First-principles data

We ran DFT (r2SCAN) on Sc2CuAgO4 (scandium copper silver oxide) [C2/m, #12] (at 4.5 gigapascals) and found that its calculated band gap is 2.52 eV.
We ran DFT (PBEsol) on PbMg2ZnTe4 [Pmm2] and found that its lowest optical phonon at the zone centre (negative if imaginary) is 17.24 cm⁻¹, its mean electronic relative permittivity is 7.711 and its long-wavelength refractive index (mean over directions) is 2.777.
We ran DFT (PBEsol) on PbHgSSe [P3m1] and found that its hole mass (harmonic mean over directions) is 0.514 m_e.
When Hf3Pd2Al3 intermetallic [P-62m, #189] (uniaxially strained by -3% along [1-100]) is calculated with DFT (PBEsol), the volume is 17.9 Å³ per atom.